aluminium trifluoride (AlF3), primary knock-on fluorine atom, α-AlF3 structure, bonded to 2 Al, 176-atom cell at 0 K, kicked about 3° off [0001], 54° from pointing at a bonded neighbour, on a line that passes 0.8 Å from the F atom 4.1 Å ahead by r²SCAN molecular dynamics (remark: not checked against measurements; from the kinematics of one head-on collision with a free atom) → minimum xenon ion kinetic energy to reach the recoil threshold for any stable defect 34.0 eV, minimum electron kinetic energy to reach the recoil threshold for any residual lattice damage 117 keV
ordered In0.5Ga0.5As, primary knock-on indium atom, CuAu-ordered zinc blende structure, bonded to 4 As, 144-atom cell at 0 K, kicked about 3° off [001], 50° from pointing at a bonded neighbour, on a line that passes 2.0 Å from the As atom 1.7 Å ahead by r²SCAN molecular dynamics (remark: not checked against measurements; from the kinematics of one head-on collision with a free atom) → minimum xenon ion kinetic energy to reach the recoil threshold for any stable defect 18.1 eV, minimum electron kinetic energy to reach the recoil threshold for any residual lattice damage 595 keV
disilicon dinitride oxide (Si2N2O), primary knock-on nitrogen atom, sinoite structure, axes c < b < a, bonded to 3 Si, 200-atom cell at 0 K, kicked about 3° off [100], 59° from pointing at a bonded neighbour, on a line that passes 1.1 Å from the O atom 2.5 Å ahead by r²SCAN molecular dynamics (remark: this method missed its lab check in oxides; from the kinematics of one head-on collision with a free atom) → minimum xenon ion kinetic energy to reach the recoil threshold for any stable defect 51.7 eV, minimum electron kinetic energy to reach the recoil threshold for any residual lattice damage 104 keV
tungsten(IV) sulfide (WS2), primary knock-on tungsten atom, 2H polytype, bonded to 6 S, 150-atom cell at 0 K, at r2SCAN+rVV10's lattice, kicked about 3° off [0001], 48° from pointing at a bonded neighbour, on a line that passes 0.2 Å from the S atom 4.7 Å ahead by r²SCAN molecular dynamics (remark: not checked against measurements; not every stronger kick left damage; from the kinematics of one head-on collision with a free atom) → minimum xenon ion kinetic energy to reach the recoil threshold for any stable defect 15.4 eV, minimum electron kinetic energy to reach the recoil threshold for any residual lattice damage 732 keV